Simulation summary

Within DSH, GeHf3O8 (P2/m, monoclinic) is found to have a calculated maximum gap around the Fermi energy of 5.581 eV and a calculated E_LUMO − E_HOMO of 5.581 eV.

A neutral C-on-Br antisite in Ba2CN2BrI (Cm) (28-atom cell) was studied in HSEsol, where its calculated maximum gap around the Fermi energy equals 3.540 eV, its calculated E_LUMO − E_HOMO equals 3.540 eV, its total magnetization of the cell equals 3 μB and its highest spin magnetic moment among all atomic sites equals 2.385 μB.

Within B1WC, In substituting for Ti in Ruddlesden–Popper Sr3Ti2O7 (I4/mmm) (1 in 8) (remark: doubtful: the moment doesn't fit the electron count, so bands are partly filled on this k-mesh) is found to have a calculated maximum gap around the Fermi energy of 2.619 eV, a calculated E_LUMO − E_HOMO of 0.000 eV, a total magnetization of the cell of 0.500 μB and a highest spin magnetic moment among all atomic sites of 0.096 μB. When undoped Sr3Ti2O7 (layered perovskite, I4/mmm) is measured, the band gap is 3.2 eV.

Within hybrid DFT (HSE06), tellurium-site antimony (site 1 of 5) in Cd5SeTe5Zn (Cm, monoclinic) (1 in 15) is found to have a calculated maximum gap around the Fermi energy of 1.065 eV and a calculated E_LUMO − E_HOMO of 0.000 eV.

Aluminum-site germanium in AlK3O3 (C2/m, monoclinic) (1 in 4) was studied in hybrid DFT (HSE06), where its calculated maximum gap around the Fermi energy equals 2.701 eV, its calculated E_LUMO − E_HOMO equals 0.998 eV, its total magnetization of the cell equals 1 μB and its highest spin magnetic moment among all atomic sites equals 0.120 μB.

A neutral vacancy on the oxygen sublattice (3-fold site) in O4VZr (P2/c, monoclinic) (24-atom cell) was studied in hybrid DFT (HSE06) (remark: doubtful), where its calculated maximum gap around the Fermi energy equals 2.110 eV.

Neutral interstitial magnesium in Mg6NiO8 (Fm-3m, cubic) (30-atom cell) was studied in hybrid DFT (HSE06) (remark: doubtful), where its calculated maximum gap around the Fermi energy equals 2.041 eV.

Within hybrid DFT (HSE06), zinc-site cadmium (site 4 of 6) in S2SeZn3 (Pm, monoclinic) (1 in 12) is found to have a calculated maximum gap around the Fermi energy of 2.761 eV and a calculated E_LUMO − E_HOMO of 2.761 eV.